the reaction MoO(NH)Cl2* → Mo(NH)Cl2* + O* on Mo/N-terminated β-Mo2N(001) by rev-vdW-DF2 (remark: this method missed its lab check; the program warned about an electronic state) → Ea from the adsorbed reactant 1.78 eV
reaction AlH(Me-amd)* → AlH* + Me-amd* on Al-terminated θ-CuAl2(001), Me-amd: N,N'-dimethylacetamidinate by optB88-vdW//rev-vdW-DF2 (remark: the same calculation in rev-vdW-DF2 missed its lab check) → Ea from the adsorbed reactant 0.60 eV